Calculated properties

* ordered Ga0.75Al0.25N [#38], +1% uniaxial strain parallel to [010]: MACE-MPA-0 (machine-learned potential) volume 11.5 Å³/atom
* NiCr3C4 [Pmmm]: PBE volume 8.6 Å³/atom